DFT results

[DFT-HSE06] SrVZnF6(11-20) (P312, trigonal), 8.1 Å film: E_surf = 0.60 J/m^2
[DFT-PBEsol] RuCuZn2(110) (Fm-3m, cubic), 6.2 Å film: E_surf = 1.80 J/m^2
[WC] cobalt phosphoselenide(001) (Pbca, orthorhombic), 11.1 Å film (remark: doubtful: it includes the strain energy of another functional's geometry): E_surf = 0.85 J/m^2
[DFT-HSE06] LaCuRhGe2(100) (I-4m2, tetragonal), 4.2 Å film (remark: doubtful: it includes the strain energy of another functional's geometry): E_surf = 1.17 J/m^2
[DFT-r2SCAN] TiCoAl(001) (Cmcm, orthorhombic), 6.0 Å film: E_surf = 2.15 J/m^2
[DFT-PBEsol] TiV4Pt5(110) (P4/mmm, tetragonal), 7.6 Å film: E_surf = 2.90 J/m^2
[PET-MAD-S 1.6 (machine-learned potential)] Hf2Ru(110) (P4/mmm, tetragonal), 9.1 Å film: E_surf = 2.17 J/m^2
[HISS] ZnMoN2(11-20) (P63/mmc, hexagonal), 7.2 Å film (remark: doubtful: it includes the strain energy of another functional's geometry): E_surf = 2.78 J/m^2